Calculated properties

Crystal; Space group; System; Method; Remark; Largest single-site spin moment (m_max) [Bohr magnetons]
Ba2Y2Ni4O11; Cmmm; -; r2SCAN meta-GGA; -; 1.050
CrCl3; -; freestanding sheet; DFT-LDA; -; 2.675
MoCrSi2; P21; biaxial ε_∥ = -1.6%, (001) plane; r2SCAN meta-GGA; doubtful; 1.821
Hf3Co2Si3; Cmcm; -; DFT (PBE); -; 0.160
Co2NiAs2O8; P21/c; -; PBE+U; -; 2.740
Li2MnV3O8; R3m; P = 8 GPa; mBJ; -; 4.167
EuB2O4; Pbcn; -; PBE+U; -; 6.740
CdNiSi2O6; C2/c; -; DFT (PBE); -; 1.629
YNi3Ga2; P6/mmm; -; DFT (PBE); -; 0.000
hedenbergite (CaFeSi2O6); -; ferromagnetic order; DFT (PBE); -; 3.755
Gd3FeO6; Cmc21; -; PBE+U; -; 6.850
NaV2O5; Pmmn; at 3 GPa; DFT (PBEsol); -; 0.527